{"formula": "cubic PdTaF6", "sg": "Fm-3m", "xc": "r2SCAN+rVV10", "formation energy [eV/atom]": -2.7}